## NbMoN2 (space group #164), P-3m1 ordered phase, 62% dissimilar pairs
PET-OMAD-S (machine-learned potential) results
energy relative to the P-3m1 ordering with 25% unlike pairs: -20.37 meV atom⁻¹